Task: estimate the PET-OMat-S (machine-learned potential) result for Ru2Ni7PtPd2 (I4mm).
Answer: formation enthalpy 0.05 eV atom⁻¹

Task: estimate the AM05 result for CaInGaF6 (P312) (remark: doubtful: it includes the strain energy of another functional's geometry).
Answer: formation enthalpy -2.78 eV atom⁻¹